Calculated properties

compound; method; distance to the nearest B atom (at the easiest hop's saddle) [Å]; height above the clean surface's outermost atom (at the easiest hop's saddle) [Å]; Bader charge (at the easiest hop's saddle) [e]; magnitude of its Hirshfeld spin moment (at the easiest hop's saddle) [μB]
a single Nb adatom on monolayer h-BN; r2SCAN+rVV10; 2.52; 2.37; 0.21; 4.32